At the RPBE//r²SCAN+rVV10 level, the reaction Al(HCOO)* + F* + HCOOH(g) → Al(HCOO)2* + HF(g) at a top Al atom (originally bonded to 3 F and 3 O) on fluorinated α-phase Al₂O₃(0001) with 10.2 F per square nanometre (1.37 nm² supercell with the surface rebuilt) (remark: not checked against measurements; the starting site has a lower form; the surface has many rebuilt forms, and lower ones may exist) shows a reaction energy of the ligand's uptake of -0.24 eV. At the HSE06-D3(BJ)//r²SCAN+rVV10 level, the reaction HfH* + Cl* + H2(g) → HfH2* + HCl(g) at a top Hf atom (originally bonded to 4 O and 3 Cl) on m-HfO₂(-111) chlorinated to 9.2 Cl per nm² (1.31 nm^2 surface supercell) (remark: not checked against measurements; includes the strain of a crowded layer; may include a rearrangement of the surface) shows a reaction energy of the ligand's uptake of 1.27 eV. According to rev-vdW-DF2//r²SCAN+rVV10, the reaction Al* + F* + Zn(C2H5)2(g) → Al(C2H5)* + ZnF(C2H5)(g) at a top Al atom (originally bonded to 5 F) on amorphous AlF₃ (1.39 nm^2 surface supercell) (remark: not checked against measurements; one site of one small amorphous model) has a reaction energy of the ligand's uptake of 0.60 eV. According to HSE06-D3(BJ)//r²SCAN+rVV10, the reaction Hf(NMe2)2* + F* + HNMe2(g) → Hf(NMe2)3* + HF(g) at a top Hf atom (originally bonded to already come out onto the surface, 6.3 Å from its site, and has 6 F) on F-terminated m-HfO₂(-111) (18.3 F nm⁻²) (1.31 nm² supercell with the surface rebuilt) (remark: not checked against measurements; the surface has many rebuilt forms, and lower ones may exist; the surface is metastable, as it has a lower form) has a reaction energy of the ligand's uptake of 0.96 eV. According to r²SCAN+rVV10, the reaction Zr(hfac)* + F* + Hhfac(g) → Zr(hfac)2* + HF(g) at the added Zr atom (originally bonded to 6 F) on β-phase ZrF₄(100) with a single added ZrF₄ unit (1.54 nm^2 surface supercell) (remark: not checked against measurements) has a reaction energy of the ligand's uptake of -0.43 eV. At the rev-vdW-DF2//r²SCAN+rVV10 level, the reaction Zn* + NH3(g) → Zn(NH3)* at a top Zn atom (originally bonded to 4 F and 1 O) on fluorinated hexagonal wurtzite (P6_3mc) ZnO(10-10) with 11.9 F/nm² (1.34 nm^2 surface supercell) (remark: not checked against measurements; the surface is metastable, as it has a lower form) shows a reaction energy of the ligand's uptake of -0.97 eV.